{"formula": "hexagonal La2O3", "case": "N-Sr pair (N_O–Sr_La), charge +3, spin 1/2, on the O site with 4 La at a mean 2.39 Å, about C1 symmetry, nucleus: N with 2 O at 1.35 Å, 1 Sr at 2.66 Å and 3 La at 2.68 to 3.29 Å, part of the defect and with the most spin", "xc": "DFT-HSE06", "¹⁴N A-tensor eigenvalue of smallest magnitude [MHz]": 0.24, "¹⁴N A-tensor eigenvalue of intermediate magnitude [MHz]": 1.59, "largest-magnitude principal component of the nitrogen-14 hyperfine interaction [MHz]": 107, "core contribution to A_iso(¹⁴N) [MHz]": -34.8}